HISS run on Li8Pb3 in C2/m, (110) surface, 8.1 Å film (remark: doubtful: it includes the strain energy of another functional's geometry) finished: specific surface energy = 0.85 J/m^2
r²SCAN+D3(BJ)+SOC run on Ir₇Rh₂ in P3̄1m, (112̄0) face, 7.0 Å thick film (remark: doubtful: it includes the strain energy of another functional's geometry) finished: specific surface energy = 3.45 J/m^2
r²SCAN+SOC run on Zr₂S in P3̄m1, (112̄0) face, 10.6 Å thick film finished: specific surface energy = 1.76 J/m^2
PET-OMat-S (machine-learned potential) run on Cr5Al in P4/mmm, (101) surface, 8.2 Å film finished: specific surface energy = 2.84 J/m^2
PBEsol run on Ti₂PtNi₂ in P4/mbm, (100) face, 10.1 Å thick film finished: specific surface energy = 2.54 J/m^2
HSE06 run on Sc₄Te₄Se in C2/m, (110) face, 3.8 Å thick film (remark: doubtful: it includes the strain energy of another functional's geometry) finished: specific surface energy = 0.59 J/m^2
MS-PBEl run on Ge₅S₂SeTe₂ in Cm, (010) face, 5.9 Å thick film (remark: doubtful: it includes the strain energy of another functional's geometry) finished: specific surface energy = 0.24 J/m^2
r2SCAN run on Sc₆NiGa₅ in Cmmm, (010) face, 20.8 Å thick film finished: specific surface energy = 1.22 J/m^2
MACE-MPA-0 (machine-learned potential) run on VGe2 in P6222, (11-20) surface, 4.0 Å film finished: specific surface energy = 1.14 J/m^2
r2SCAN run on Mg2TaN3 in C2/c, (110) surface, 5.0 Å film finished: specific surface energy = 1.55 J/m^2
r2SCAN run on Hf₂CuIn in I4/mmm, (100) face, 4.4 Å thick film finished: specific surface energy = 1.66 J/m^2
HSE06 run on RbCuTe₃ in C2/c, (001) face, 3.8 Å thick film (remark: doubtful: it includes the strain energy of another functional's geometry) finished: specific surface energy = 0.14 J/m^2
r2SCAN run on LaYCu₂Si₂ in P3̄m1, (112̄0) face, 6.2 Å thick film (remark: doubtful: the cells may differ in a second way, such as a distortion that only some of them made, so their differences needn't come from the stated change) finished: specific surface energy = 1.60 J/m^2
PET-OMat-S (machine-learned potential) run on NbNi₃ in R3̄m, (0001) face, 6.4 Å thick film finished: specific surface energy = 2.02 J/m^2
optPBE-vdW run on Y₂NiGe₆ in Amm2, (010) face, 7.9 Å thick film (remark: doubtful: it includes the strain energy of another functional's geometry) finished: specific surface energy = 1.03 J/m^2
r2SCAN run on LaIr₂Al₃ in Cmcm, (110) face, 18.5 Å thick film finished: specific surface energy = 1.65 J/m^2
MS-PBEl run on ScPd in Cmcm, (001) face, 8.9 Å thick film (remark: doubtful: it includes the strain energy of another functional's geometry) finished: specific surface energy = 1.49 J/m^2
rev-vdW-DF2 run on Ca4Pd2N in I4/mmm, (100) surface, 7.0 Å film (remark: doubtful: it includes the strain energy of another functional's geometry) finished: specific surface energy = 0.76 J/m^2
r²SCAN+D3(BJ) run on cadmium germanium nitride in I4̄2d, (110) face, 6.9 Å thick film finished: specific surface energy = 1.87 J/m^2
PBEsol run on InAu₃Sn₃ in R3̄, (0001) face, 11.9 Å thick film finished: specific surface energy = 0.44 J/m^2
r²SCAN+rVV10 run on Sr₄Mg₃Ag in P4/mmm, (110) face, 5.7 Å thick film finished: specific surface energy = 0.56 J/m^2
rev-vdW-DF2 run on La₃Al₄Ge₂ in C2/m, (010) face, 4.3 Å thick film (remark: doubtful: it includes the strain energy of another functional's geometry) finished: specific surface energy = 1.27 J/m^2
r2SCAN run on MgTaRh₂ in P4/mmm, (110) face, 6.4 Å thick film (remark: doubtful: it includes the strain energy of another functional's geometry) finished: specific surface energy = 1.91 J/m^2
PBEsol run on KCaBrI₂ in P2₁/m, (010) face, 9.2 Å thick film finished: specific surface energy = 0.20 J/m^2